cubic CrRuIrGa (110) in F-43m, 8.4 Å thick / DFT-PBEsol (remark: not the ground state) / work function: 4.84 eV